Simulation summary

Task: estimate the r2SCAN ΔSCF on r2SCAN+rVV10 geometries result for a Hf atom (in C6H18HfN3; bonded to 3 N, and to 2 O of the surface) of reacted Hf(NMe2)4 (split into C6H18HfN3 (on Hf and O) and C2H7N (with H from the slab, with no bond to the surface)) on hydroxylated monoclinic HfO2(-111), with 2.3 terminal OH and 2.3 bridging OH per nm² (coverage 0.76 per nm²) (remark: its lab check passed, but had no case like this; its calibration, in a metal, may not carry over; other products may be lower; less sure for a transition metal in a compound).
Answer: core-level Hf 4f7/2 binding energy (from the vacuum level of the adsorbate-free surface, calibrated to one measured line) 20.59 eV